Task: estimate the r2SCAN+rVV10 result for polar orthorhombic (Pca21) ZrO₂ with Sb on 12.5% of the cation sites and compensating vacancies on 3.12% of the O sites (0 GPa, Zr₂₈Sb₄O₆₂ quasirandom supercell, single configuration, single domain, 1-axis on the long axis, 3-axis on the polarization vector as defined from cubic fluorite) (remark: not checked against measurements).
Answer: elastic stiffness coefficient c11 (Voigt notation) 277 GPa, elastic stiffness coefficient c22 (Voigt notation) 310 GPa, elastic stiffness coefficient c33 (Voigt notation) 310 GPa, elastic stiffness coefficient c23 (Voigt notation) 105 GPa, elastic stiffness coefficient c13 (Voigt notation) 84 GPa and elastic stiffness coefficient c12 (Voigt notation) 114 GPa

Q: What does r2SCAN give for wurtzite-structure Ga₀.₇₅Sc₀.₂₅N with 2.08% of its cation sites occupied by Lu (zero stress, single Ga₃₅Sc₁₂LuN₄₈ SQS, monodomain state) (remark: not checked against measurements)?
A: The elastic stiffness coefficient c11 (Voigt notation) is 294 GPa, the elastic stiffness coefficient c12 (Voigt notation) is 137 GPa, the elastic stiffness coefficient c13 (Voigt notation) is 117 GPa, the elastic stiffness coefficient c33 (Voigt notation) is 261 GPa and the elastic stiffness coefficient c44 (Voigt notation) is 80 GPa.

Task: estimate the HSE06 result for wurtzite-type GaN with strontium substituted on 25% and tin on 25% of the cation sites (zero stress, single Ga₂₄Sr₁₂Sn₁₂N₄₈ SQS, monodomain state) (remark: not checked against measurements).
Answer: elastic stiffness coefficient c11 (Voigt notation) 198 GPa, elastic stiffness coefficient c12 (Voigt notation) 100 GPa, elastic stiffness coefficient c13 (Voigt notation) 86 GPa, elastic stiffness coefficient c33 (Voigt notation) 199 GPa and elastic stiffness coefficient c44 (Voigt notation) 55 GPa

Q: What does r2SCAN+rVV10 give for Pca2₁ HfO₂ with La on 6.25% and Nb on 6.25% of the cation sites (film orientation (001), biaxial strain 0%, alloy model: one Hf₂₈La₂Nb₂O₆₄ SQS, domain state: single, tensor axes: 1 = long axis, 3 = P direction from the fluorite reference) (remark: not checked against measurements)?
A: The elastic stiffness coefficient c11 (Voigt notation) is 365 GPa, the elastic stiffness coefficient c22 (Voigt notation) is 398 GPa, the elastic stiffness coefficient c33 (Voigt notation) is 379 GPa, the elastic stiffness coefficient c23 (Voigt notation) is 134 GPa, the elastic stiffness coefficient c13 (Voigt notation) is 110 GPa and the elastic stiffness coefficient c12 (Voigt notation) is 146 GPa.

Task: estimate the r2SCAN result for polar orthorhombic (Pca21) ZrO2 with Te on 3.12% of the cation sites (stress-free, one quasi-random Zr31TeO64 cell, single domain, axis 1 the long one and 3 along the polarization as counted from fluorite) (remark: not checked against measurements).
Answer: elastic stiffness coefficient c11 (Voigt notation) 347 GPa, elastic stiffness coefficient c22 (Voigt notation) 375 GPa, elastic stiffness coefficient c33 (Voigt notation) 369 GPa, elastic stiffness coefficient c23 (Voigt notation) 123 GPa, elastic stiffness coefficient c13 (Voigt notation) 102 GPa and elastic stiffness coefficient c12 (Voigt notation) 135 GPa

Task: estimate the r2SCAN result for wurtzite-structure Ga₀.₇₅Sc₀.₂₅N with 12.5% of its cation sites occupied by Lu (zero stress, single Ga₃₀Sc₁₂Lu₆N₄₈ SQS, monodomain state) (remark: not checked against measurements).
Answer: elastic stiffness coefficient c11 (Voigt notation) 266 GPa, elastic stiffness coefficient c12 (Voigt notation) 139 GPa, elastic stiffness coefficient c13 (Voigt notation) 122 GPa, elastic stiffness coefficient c33 (Voigt notation) 201 GPa and elastic stiffness coefficient c44 (Voigt notation) 78 GPa

Task: estimate the r2SCAN+rVV10 result for polar orthorhombic (Pca21) Hf₀.₅Zr₀.₅O₂ with Sc on 6.25% of the cation sites and compensating vacancies on 1.56% of the O sites (film orientation (111), biaxial strain +3%, alloy model: one Hf₁₅Zr₁₅Sc₂O₆₃ SQS, domain state: single, tensor axes: 1 = long axis, 3 = P direction from the fluorite reference) (remark: not checked against measurements).
Answer: elastic stiffness coefficient c11 (Voigt notation) 244 GPa, elastic stiffness coefficient c22 (Voigt notation) 361 GPa, elastic stiffness coefficient c33 (Voigt notation) 369 GPa, elastic stiffness coefficient c23 (Voigt notation) 103 GPa, elastic stiffness coefficient c13 (Voigt notation) 56 GPa and elastic stiffness coefficient c12 (Voigt notation) 77 GPa

Task: estimate the r2SCAN+rVV10 result for wurtzite GaN with B on 4.17% of the cation sites (stress-free, one quasi-random Ga46B2N48 cell, single domain) (remark: not checked against measurements).
Answer: elastic stiffness coefficient c11 (Voigt notation) 374 GPa, elastic stiffness coefficient c12 (Voigt notation) 138 GPa, elastic stiffness coefficient c13 (Voigt notation) 100 GPa, elastic stiffness coefficient c33 (Voigt notation) 414 GPa and elastic stiffness coefficient c44 (Voigt notation) 100 GPa

Q: What does r2SCAN+rVV10 give for polar orthorhombic (Pca21) Hf0.5Zr0.5O2 with Gd on 6.25% of the cation sites and compensating vacancies on 1.56% of the O sites ((001) film at +2% biaxial strain, one quasi-random Hf15Zr15Gd2O63 cell, single domain, axis 1 the long one and 3 along the polarization as counted from fluorite) (remark: not checked against measurements)?
A: The elastic stiffness coefficient c11 (Voigt notation) is 254 GPa, the elastic stiffness coefficient c22 (Voigt notation) is 354 GPa, the elastic stiffness coefficient c33 (Voigt notation) is 340 GPa, the elastic stiffness coefficient c23 (Voigt notation) is 106 GPa, the elastic stiffness coefficient c13 (Voigt notation) is 75 GPa and the elastic stiffness coefficient c12 (Voigt notation) is 79 GPa.

Q: What does HSE06 give for polar orthorhombic (Pca21) Hf₀.₅Zr₀.₅O₂ with Mg on 6.25% of the cation sites and compensating vacancies on 3.12% of the O sites (0 GPa, Hf₁₅Zr₁₅Mg₂O₆₂ quasirandom supercell, single configuration, single domain, 1-axis on the long axis, 3-axis on the polarization vector as defined from cubic fluorite) (remark: not checked against measurements)?
A: The elastic stiffness coefficient c11 (Voigt notation) is 340 GPa, the elastic stiffness coefficient c22 (Voigt notation) is 389 GPa, the elastic stiffness coefficient c33 (Voigt notation) is 400 GPa, the elastic stiffness coefficient c23 (Voigt notation) is 129 GPa, the elastic stiffness coefficient c13 (Voigt notation) is 99 GPa and the elastic stiffness coefficient c12 (Voigt notation) is 131 GPa.

Q: What does LDA give for wurtzite-structure AlN with 8.33% of its cation sites occupied by La (film orientation (0001), 0% biaxial strain, single quasi-random Al₄₄La₄N₄₈ supercell, mono-domain) (remark: not checked against measurements)?
A: The elastic stiffness coefficient c11 (Voigt notation) is 328 GPa, the elastic stiffness coefficient c12 (Voigt notation) is 140 GPa, the elastic stiffness coefficient c13 (Voigt notation) is 114 GPa, the elastic stiffness coefficient c33 (Voigt notation) is 325 GPa and the elastic stiffness coefficient c44 (Voigt notation) is 92 GPa.

Task: estimate the PBEsol result for polar orthorhombic (Pca21) Hf₀.₅Zr₀.₅O₂ with Ga on 6.25% of the cation sites and compensating vacancies on 1.56% of the O sites (film orientation (001), biaxial strain -2%, alloy model: one Hf₁₅Zr₁₅Ga₂O₆₃ SQS, domain state: single, tensor axes: 1 = long axis, 3 = P direction from the fluorite reference) (remark: not checked against measurements).
Answer: elastic stiffness coefficient c11 (Voigt notation) 396 GPa, elastic stiffness coefficient c22 (Voigt notation) 393 GPa, elastic stiffness coefficient c33 (Voigt notation) 412 GPa, elastic stiffness coefficient c23 (Voigt notation) 151 GPa, elastic stiffness coefficient c13 (Voigt notation) 125 GPa and elastic stiffness coefficient c12 (Voigt notation) 188 GPa